DFT results

r²SCAN+SOC gives the (112̄0) Na₆AsBi surface [P6̄m2] (13.1 Å thick) (remark: doubtful: it includes the strain energy of another functional's geometry) a γ_surf of 0.40 J/m². BLYP+D3(BJ) predicts that the (100) RbCa₂Cl₅ surface [Immm] (4.2 Å thick) (remark: doubtful: it includes the strain energy of another functional's geometry) has a γ_surf of 0.42 J/m².